{"formula": "B2 ZnTi", "sg": "Pm-3m, cubic", "case": "under biaxial strain of -0.8% in the (001) plane", "xc": "WC", "remark": "without LO-TO splitting", "top optical phonon [cm⁻¹]": 236}